## Ba₂CN₂BrI (space group Cm, monoclinic), oxygen on the nitrogen site (site 1 of 2), 1/8 substitution
sX-LDA results
calculated widest gap near the Fermi level: 4.191 eV
calculated gap between filled and empty levels: 0.000 eV

## beryllium silver tin selenide (BeAg₂SnSe₄) (space group I-4, tetragonal), chlorine on the selenium site, 1/16 substitution
DD-RSH-CAM results
calculated widest gap near the Fermi level: 0.834 eV
calculated gap between filled and empty levels: 0.834 eV
net spin moment of the cell: 1 μB
largest spin moment on one atom: 0.207 μB